Computed values

According to LAK on r2SCAN geometries, a Ga atom (bonded to 4 O; 3.20 Å from the defect) at interstitial H (charge -1; as H on metal; nearest metals Ga at 1.6 Å, Ga at 2.3 Å, Ga at 2.6 Å, Ga at 3.0 Å and Ga at 3.2 Å) in gallium zinc oxide (amorphous, 5 Ga per 1 Zn) (remark: such values missed their lab check; a learned potential made the glass; usually not the lowest form at this charge) has a nuclear quadrupole coupling constant C_Q of ⁷¹Ga of 20.5 MHz. According to LAK on r2SCAN geometries, a Ga atom (bonded to 4 O; to 5 O without the defect; 2.31 Å from the defect) at an O vacancy (charge +2; the missing O was bonded to 1 In and 2 Ga; nearest metals Ga at 1.9 Å, Ga at 2.3 Å, In at 2.5 Å, In at 3.0 Å and Ga at 3.2 Å) in amorphous In-Ga-Zn oxide (In:Ga:Zn = 2:3:1) (remark: such values missed their lab check; a learned potential made the glass) has a nuclear quadrupole coupling constant C_Q of ⁷¹Ga of 16.0 MHz. According to r²SCAN, a Ga atom (bonded to 4 O at 1.85 to 1.94 Å) in indium gallium oxide (amorphous, 1 In per 5 Ga) (pristine, quenched model 7) (remark: such values missed their lab check; a learned potential made the glass) has a nuclear quadrupole coupling constant C_Q of ⁷¹Ga of -16.5 MHz and a quadrupolar asymmetry of 0.85.